Computed values

crystal  symmetry  system  method  remark  result
Bi2S3  Pccn  +2.4% biaxial strain in the (001) plane, other dimensions held  r2SCAN  doubtful  harmonic average of the effective mass of holes over crystal directions 1.020 m₀
Sr2GeO2Se2  C2/m  -  r2SCAN  -  harmonic average of the effective mass of holes over crystal directions 0.838 m₀
KBa2O6I  #148  -  GAM  -  harmonic average of the effective mass of holes over crystal directions 2.733 m₀; median optical transition energy E_med 8.706 eV
C16H11ClO  #1  +2.25% [010] uniaxial strain  r2SCAN+rVV10  -  harmonic average of the effective mass of holes over crystal directions 2.804 m₀; energy difference ΔE with respect to the unstrained lattice 0.119 meV/atom; longitudinal stress in uniaxial tension (+) or compression (−) 0.187 GPa
K3BiAs6Se12  #147  -  MS1  doubtful  harmonic average of the effective mass of holes over crystal directions 1.356 m₀
Zr2Pt3SSe9  #8  -  rMS-RPBEl  -  harmonic average of the effective mass of holes over crystal directions 1.011 m₀
C9H5N  #2  (010) in-plane biaxial strain of +3%  r2SCAN+rVV10  doubtful: the cell may not be fully relaxed  harmonic average of the effective mass of holes over crystal directions 3.256 m₀
AgCuAl2S4  #121  -  r2SCAN  -  harmonic average of the effective mass of holes over crystal directions 0.712 m₀
CsRbH2Cl4  #97  at 1.5 GPa  mBJ  doubtful  harmonic average of the effective mass of holes over crystal directions 1.971 m₀
C10H16N2Se2  #2  at 1 GPa  LDA  -  harmonic average of the effective mass of holes over crystal directions 1.784 m₀
CdSiN2  #122  -  r2SCAN  -  harmonic average of the effective mass of holes over crystal directions 1.032 m₀
CCl3F3Si  #12  +2.4% [100] uniaxial strain, lateral dimensions fixed  r2SCAN+D3(BJ)  doubtful  harmonic average of the effective mass of holes over crystal directions 2.727 m₀
C14H26NiO6  P-1  -  r2SCAN+rVV10  doubtful  harmonic average of the effective mass of holes over crystal directions 6.279 m₀
Ba2MnP2O8  C2/m  +1.6% biaxial strain in the (001) plane, other dimensions held  HISS  doubtful  harmonic average of the effective mass of holes over crystal directions 1.730 m₀
Pb6SSe2Te3  #12  -  r2SCAN  doubtful  harmonic average of the effective mass of holes over crystal directions 0.135 m₀
C4H5BrClN3  #2  (001) in-plane biaxial strain of +3%  rVV10  doubtful  harmonic average of the effective mass of holes over crystal directions 2.042 m₀
Zn3Hg3S5Se  P1  -  r2SCAN  -  harmonic average of the effective mass of holes over crystal directions 0.274 m₀
C5H4N2O3Se2  #2  constrained to the C5H4N2O3S2 lattice  r2SCAN+D3(BJ)  -  harmonic average of the effective mass of holes over crystal directions 2.031 m₀
C5H3Br2N  Fmm2  -  r2SCAN+D3(BJ)  -  harmonic average of the effective mass of holes over crystal directions 1.335 m₀
Pb5ZnSe3Te3  #156  -  PBEsol  doubtful: the gap is so narrow that the bands may be inverted  harmonic average of the effective mass of holes over crystal directions 0.183 m₀
MnZnGa4O8  #216  (111) in-plane biaxial strain of -2%  r2SCAN  doubtful  harmonic average of the effective mass of holes over crystal directions 3.520 m₀
PbMgLa2O5  #71  constrained to the BaMgLa2O5 lattice  PBEsol  -  harmonic average of the effective mass of holes over crystal directions 0.939 m₀
AcLaTl2Te3Se  #12  (001) in-plane biaxial strain of +0.5%  r2SCAN  -  harmonic average of the effective mass of holes over crystal directions 0.320 m₀; energy difference ΔE with respect to the unstrained lattice 0.291 meV/atom; mean in-plane normal stress in the tension-positive convention 0.245 GPa
MgZn5STe3Se2  #6  -  LDA  -  harmonic average of the effective mass of holes over crystal directions 0.226 m₀
Mg2ZnO3  #11  -  LAK  -  harmonic average of the effective mass of holes over crystal directions 1.408 m₀
Pb2ZnSn3S6  C2/m  on the lattice of Pb2CdSn3S6  PBEsol  doubtful: the gap is so narrow that the bands may be inverted  harmonic average of the effective mass of holes over crystal directions 0.291 m₀
Pb2SiS4  #40  -  LDA  -  harmonic average of the effective mass of holes over crystal directions 0.776 m₀
LiNbO3-type ZnSnO3  R3c  -  PBEsol  -  harmonic average of the effective mass of holes over crystal directions 2.215 m₀
Ba2InGaO5  #8  -  mBJ  -  harmonic average of the effective mass of holes over crystal directions 3.829 m₀
SnCdS2  P-3m1  -  MVS  -  harmonic average of the effective mass of holes over crystal directions 0.523 m₀
PbTiAs2O8  #12  -  TASK  doubtful  harmonic average of the effective mass of holes over crystal directions 1.296 m₀
Ga2Si2S5O  #8  -  mTASK  -  harmonic average of the effective mass of holes over crystal directions 0.696 m₀